Formula & Case & Theory & Remark & Thermochemical threshold at 0 K [eV] \\
\hline
TaO$_2$⁻ + Br dissociation channel of electron attachment to an isolated TaO$_2$Br molecule & - & ωB97M-V//ωB97X-D3(BJ) & not checked against measurements & 1.63 \\
gas-phase dissociative electron attachment e⁻ + MgH(NEtMe) → MgH⁻ + NEtMe & - & B2GP-PLYP-D3(BJ)//ωB97X-D3(BJ) & not checked against measurements & 2.28 \\
gas-phase dissociative electron attachment e⁻ + i-C4H10 → iBu + H⁻ & parent molecule: isobutane & PBE0-D3(BJ)//ωB97X-D3(BJ) & not checked against measurements & 3.57 \\
dissociative (e,2e) reaction of gas-phase ZnCl(OCH$_2$CF$_3$) leading to neutral Zn(OCH$_2$CF$_3$) and the Cl⁺ ion & - & r2SCAN-D4//ωB97X-D3(BJ) & not checked against measurements & 17.44 \\